Calculated properties

We ran DFT (r2SCAN) on BaNiSi2 (R-3m, no. 166) and found that its barium electric field gradient (Vzz) is -7.44 ×10²¹ V/m², its η of the EFG at Ba is 0.00, its magnitude of the Ba quadrupole coupling constant is 42.5 MHz, its highest ν_NQR(Ba) is 21.2 MHz, its nickel electric field gradient (Vzz) is -1.10 ×10²¹ V/m² and its η of the EFG at Ni is 0.00. We ran DFT (r2SCAN) on GdZn2 (Imma) and found that its net magnetization is 2.60 Bohr magnetons per atom. We ran DFT (r2SCAN) on O8Pa2Te (C2/m, no. 12) and found that its hole effective mass along a direction 21° from [10−1] is 1.2 m_0, its mh* (∥ b) is 1.8 m_0 and its hole effective mass along a direction 17° from [101] is 3.9 m_0. We ran r2SCAN+rVV10 on PdHBr4 (C2/c) and found that its resistivity–mean free path product along the worst axis is 127 ×10⁻¹⁶ Ω m² and its current spin polarization is 100 %. We ran r2SCAN shifted to the HSE06 gap on HfMgN2 (I41/amd, no. 141) and found that its refractive index in the long-wavelength limit is 2.62, its high-frequency dielectric constant ε∞ is 6.89, its RI at 589 nm is 2.79, its zero-frequency electronic birefringence Δn(0) is 0.034, its 589 nm birefringence is 0.063 and its photon energy at which the direct absorption coefficient reaches 1 μm⁻¹ is 2.97 eV. We ran DFT (r2SCAN) on AlFeMnNi (F-43m, no. 216) and found that its free-carrier plasma frequency is 2.67 eV, its Fermi-surface rms average of vF is 2.61 ×10⁵ m/s, its ρ0 × λ is 20.1 ×10⁻¹⁶ Ω m² and its current spin polarization is 30 %. When CsFeH6In (P312, no. 149) is calculated with r2SCAN shifted to the HSE06 gap, the photon energy at which the direct absorption coefficient reaches 1 μm⁻¹ is 3.18 eV, the computed blueshift of the absorption onset from the bandgap is 0.19 eV, the photon energy at which the direct absorption coefficient reaches 10 μm⁻¹ is 4.04 eV, the optical absorption coefficient for vertical transitions at a wavelength of 589 nm is 0.00 per μm and the photovoltaic efficiency limit of a 0.5 μm film from direct optical transitions is 2.7 %. We ran DFT (r2SCAN) on RhAu2Ga8 (C2/m) and found that its ε″ (interband, 0.5 eV) is 122, its ε″ (interband, 0.75 eV) is 80, its ε″ (interband, 1 eV) is 60, its ε″ (interband, 1.25 eV) is 44, its ε″ (interband, 1.5 eV) is 37 and its ε″ (interband, 2 eV) is 26. When Cd2FeI6 (C2/m) is calculated with r2SCAN+U+rVV10, the electron effective mass is 1.60 m_0. We ran r2SCAN+rVV10 on AgAlP2S6 (C2, no. 5) and found that its first-order pressure coefficient of the electronic gap is 0.9 meV/GPa, its computed band gap volume deformation potential is -0.03 eV, its computed direct-gap volume deformation potential aV is -1.03 eV and its K is 27.6 GPa. When SrMg5Au2 (Immm) is calculated with DFT (r2SCAN), the mean net atomic charge of Sr from Bader analysis is 1.38 e, the mean net atomic charge of Mg from Bader analysis is 1.15 e and the mean net atomic charge of Au from Bader analysis is -3.57 e. When CoGe2IrLi2Ti2 (P-4m2, no. 115) is calculated with r2SCAN shifted to the HSE06 gap, the computed blueshift of the absorption onset from the bandgap is 0.42 eV, the photon energy at which the direct absorption coefficient reaches 10 μm⁻¹ is 2.18 eV, the optical absorption coefficient for vertical transitions at a wavelength of 589 nm is 3.3 per μm and the photovoltaic efficiency limit of a 0.5 μm film from direct optical transitions is 16.2 %. We ran r2SCAN+rVV10 on HfSe5 (Cmcm, no. 63) and found that its ε″ (interband, 0.5 eV) is 17, its ε″ (interband, 0.75 eV) is 20, its ε″ (interband, 1 eV) is 19, its ε″ (interband, 1.25 eV) is 23, its ε″ (interband, 1.5 eV) is 17 and its ε″ (interband, 2 eV) is 18. When BiNTi2 (P63/mmc, no. 194) is calculated with DFT (r2SCAN), the mean Ti Bader volume is 10.3 Å3, the mean Bi Bader volume is 28.1 Å3 and the mean N Bader volume is 12.8 Å3. When MgRh2Sb (P4/mmm, no. 123) is calculated with DFT (r2SCAN), the DOS at EF with SOC is 0.31 per eV per atom. When P3PdSi2 (Imm2, no. 44) is calculated with DFT (r2SCAN), the optical dielectric constant (real part, 633 nm) is 15 and the imaginary permittivity ε″ at 633 nm is 5.5. When C9H12Cu2N8O3 (P-1, no. 2) is calculated with r2SCAN+rVV10 shifted to the HSE06 gap, the photon energy at which the direct absorption coefficient reaches 1 μm⁻¹ is 4.00 eV, the computed blueshift of the absorption onset from the bandgap is 0.06 eV, the photon energy at which the direct absorption coefficient reaches 10 μm⁻¹ is 4.90 eV, the optical absorption coefficient for vertical transitions at a wavelength of 589 nm is 0.00 per μm and the photovoltaic efficiency limit of a 0.5 μm film from direct optical transitions is 0.0 %. When Li3S8U3 (R-3m, no. 166) is calculated with DFT (r2SCAN), the net magnetization is 0.36 Bohr magnetons per atom. When ordered Fe7Ga0.5Al0.5 (Cmmm, no. 65) is calculated with DFT (r2SCAN), the log-log slope of magnetic moment versus volume is 0.64 and the K is 163 GPa. When IInO6Ra (P312, no. 149) is calculated with hybrid DFT (HSE06), the computed minimum direct energy gap is 3.97 eV, the computed energy gap including spin-orbit interaction is 3.85 eV and the computed smallest same-k valence-to-conduction gap with SOC is 3.92 eV. We ran DFT (r2SCAN) on In6LaY (P-6m2, no. 187) and found that its ε″ (interband, 3 eV) is 14 and its ε″ (interband, 5 eV) is 6.6. We ran DFT (r2SCAN) on Ta4Nb2W5 (P-1) and found that its L* is 79, its CIE 1976 a* coordinate is 1, its CIELAB yellow-blue coordinate b* is 3 and its chroma C* is 3. When PtZn5 (Cmmm, no. 65) is calculated with DFT (r2SCAN), the spectral reflectance R(λ) at 450 nm is 66 %, the spectral reflectance R(λ) at 550 nm is 73 %, the spectral reflectance R(λ) at 633 nm is 69 % and the spectral reflectance R(λ) at 650 nm is 69 %. When Sr3LaNb3O12 (R3) is calculated with r2SCAN + SOC, the SOC-induced valence-band spin splitting is 0.00 meV, the spin splitting of the conduction band is 0.00 meV and the spin-splitting strength α in the conduction band is 0.10 eV Å. When MgMnO8P2Sr (P-1, no. 2) is calculated with r2SCAN+U, the mean net atomic charge of Sr from Bader analysis is 1.71 e, the mean net atomic charge of Mg from Bader analysis is 1.78 e, the mean net atomic charge of Mn from Bader analysis is 1.57 e, the mean net atomic charge of P from Bader analysis is 3.87 e and the mean net atomic charge of O from Bader analysis is -1.60 e. When Bi2Pd9Zn (P4/mmm, no. 123) is calculated with DFT (r2SCAN), the single-crystal elastic constant C11 is 196 GPa, the single-crystal elastic constant C12 is 133 GPa, the single-crystal elastic constant C13 is 128 GPa, the single-crystal elastic constant C33 is 189 GPa, the single-crystal elastic constant C44 is 61.2 GPa and the single-crystal elastic constant C66 is 54.9 GPa. When CuIn3Pt2Sc3 (P-62m, no. 189) is calculated with DFT (r2SCAN) (remark: metallic, and in good metals electrons carry most of the heat), the K/μ is 2.06, the speed of longitudinal sound waves is 4.53 km/s, the transverse speed of sound is 2.46 km/s, the average acoustic velocity is 2.75 km/s, the Debye temp. is 307 K and the minimum phonon thermal conductivity is 0.74 W/mK. When NiO4Rh (I41md, no. 109) is calculated with r2SCAN+U, the electronic density of states at the Fermi level N(EF) is 0.47 per eV per atom. When Hf2Pd3Pt3 (Pmmm, no. 47) is calculated with DFT (r2SCAN), the spectral reflectance R(λ) at 450 nm is 62 %, the spectral reflectance R(λ) at 550 nm is 61 %, the spectral reflectance R(λ) at 633 nm is 59 % and the spectral reflectance R(λ) at 650 nm is 58 %. When AlI4Tl (P21/c, no. 14) is calculated with r2SCAN+rVV10, the nearest-neighbour Al–I distance is 2.55 Å and the nearest-neighbour Tl–I distance is 3.52 Å. We ran r2SCAN+rVV10 on C15H17N3O (P-1, no. 2) and found that its hole effective mass at 21° from the normal to the ac plane is 5.1 m_0, its hole effective mass along a direction 16° from [11−1] is 6.9 m_0 and its hole effective mass along a direction 20° from [101] is 9.6 m_0. We ran DFT (r2SCAN) on Mg2MnN4Nb (P2/m, no. 10) and found that its electron occupation of the 3d subshell per manganese atom is 5.1, its centroid of the occupied Mn 3d PDOS (EF = 0) is -3.96 eV, its electron occupation of the 4d subshell per niobium atom is 3.0, its centroid of the occupied Nb 4d PDOS (EF = 0) is -5.16 eV, its electron occupation of the 2p subshell per nitrogen atom is 4.5 and its centroid of the occupied N 2p PDOS (EF = 0) is -4.25 eV.